Calculations on a short-circuited Ru(0001)/Hf₀.₅Zr₀.₅O₂(111)/Ru(0001) capacitor with a polar Pca2_1 film (6 cation planes thick, ordered alloy, hcp Ru strained to fit the film, abrupt single-domain model, polarization counted from cubic fluorite, with Si in place of all the outermost cations at its top interface, polarized away from the top interface, at the interface that the polarization points toward) with r2SCAN+rVV10 (remark: not checked against measurements; the film became distorted at an interface) yield an areal number density of film O to electrode Ru contacts of 6.6 per nm², a shortest contact distance between film O and electrode Ru atoms of 2.04 Å, an interatomic distance averaged over O(film)···Ru(electrode) contacts of 2.09 Å, an areal number density of film Zr to electrode Ru contacts of 17.7 per nm², a shortest contact distance between film Zr and electrode Ru atoms of 2.94 Å and an interatomic distance averaged over Zr(film)···Ru(electrode) contacts of 3.39 Å.

Calculations on a short-circuited metal-ferroelectric-metal capacitor of P4mm BaTiO₃(001) with RuO₂-terminated SrRuO₃(001) as the metal (17 cation planes thick, ending in BaO, cubic perovskite SrRuO3 strained to fit the film, abrupt single-domain model, with Pb in place of all the outermost cations at its top interface, polarized away from the top interface, at the interface that the polarization points away from) with r2SCAN+rVV10 (remark: not checked against measurements) yield an areal number density of film O to electrode Ru contacts of 6.4 per nm², a shortest contact distance between film O and electrode Ru atoms of 1.95 Å, an interatomic distance averaged over O(film)···Ru(electrode) contacts of 1.95 Å, an areal number density of film Pb to electrode Ru contacts of 25.4 per nm², a shortest contact distance between film Pb and electrode Ru atoms of 3.48 Å and an interatomic distance averaged over Pb(film)···Ru(electrode) contacts of 3.48 Å.